DFT results

Compound, System, Theory, Remark, Result
"(110)-oriented GaP surface, otherwise free of adsorbates", "reaction H* + H* → H2(g) (recombinative desorption) at two top atoms that face each other across a trough (Ga-H and P-H), cell area 1.25 nm²", transition-state theory on rev-vdW-DF2//r2SCAN+rVV10, r2SCAN+rVV10 missed its lab check on barriers, log10 of the rate constant of crossing the barrier in s⁻¹ (400 °C) 8.6; log10 of the rate constant of crossing the barrier in s⁻¹ (550 °C) 9.4; log10 of the rate constant of crossing the barrier in s⁻¹ (700 °C) 10.0
otherwise hydrogen-covered silicon (001)-(2×1) surface with SB steps in the rebonded configuration, "reaction Ge2H6(g) → Ge2H5* + H* (dissociative adsorption) at the two atoms of the upper terrace's last dimer (bare Si and bare Si), 4.73 nm² supercell", transition-state theory on HSE06-D3(BJ)//r2SCAN+rVV10 with a ωB97M-V cluster correction, r2SCAN+rVV10 missed its lab check on barriers, "log10 of the rate constant of crossing the barrier in s⁻¹ (from the adsorbed state, 800 °C) 11.1; log10 of the rate constant of crossing the barrier in s⁻¹ (from the adsorbed state, 1000 °C) 11.2"
(101) face of α-cristobalite (SiO2) bearing 4.9 single silanols (≡Si–OH) per square nanometre, "reaction O-SiH(OH)2* + H2O → O-Si(OH)3* + H2 (co-reactant's ligand exchange; following O-H* + SiH(NMe2)3 → O-SiH(NMe2)2* + HNMe2 and then O-SiH(NMe2)2* + H2O → O-SiH(NMe2)(OH)* + HNMe2 and then O-SiH(NMe2)(OH)* + H2O → O-SiH(OH)2* + HNMe2; the grafted Si is bonded to one O of the surface), cell area 1.63 nm²", transition-state theory on rev-vdW-DF2//r2SCAN+rVV10, r2SCAN+rVV10 missed its lab check on barriers; a higher saddle may lie on the way, "log10 of the rate constant of crossing the barrier in s⁻¹ (from the adsorbed state, 300 °C) -1.1; log10 of the rate constant of crossing the barrier in s⁻¹ (from the adsorbed state, 400 °C) 0.9"
β-Si3N4(0001) with 6.0 × 10¹⁴ Cl/cm² and 6.0 × 10¹⁴ NH/cm², "etch step (*N)2(*NH)SiCl + HF(g) + H2O(g) → (*N)2(*NH)SiF + HCl(g) + H2O(g) (HF replacing Cl, with H2O as the proton's relay), cell area 1.50 nm²", transition-state theory on HSE06-D3(BJ)//r2SCAN+rVV10, r2SCAN+rVV10 missed its lab check on barriers, "log10 of the rate constant of crossing the barrier in s⁻¹ (from the adsorbed state, 25 °C) -13.7; log10 of the rate constant of crossing the barrier in s⁻¹ (from the adsorbed state, 250 °C) -3.2; log10 of the rate constant of crossing the barrier in s⁻¹ (from the adsorbed state, 600 °C) 2.3"